Calculated properties

[SevenNet-0 (machine-learned potential)] CsRb2PF6 [R3]: shear modulus (Hill average) = 4.18 GPa, Young's modulus (Hill average) = 11.71 GPa, elastic constant C11 = 25.36 GPa, elastic constant C12 = 21.91 GPa, elastic constant C13 = 12.99 GPa, elastic constant C33 = 30.01 GPa
[GGA-PBEsol] KCd2InSe4 [I-42m] (remark: doubtful: it relaxed to a cell whose proportions differ from the given one's by over 8%; without LO-TO splitting): top optical phonon = 212 cm-1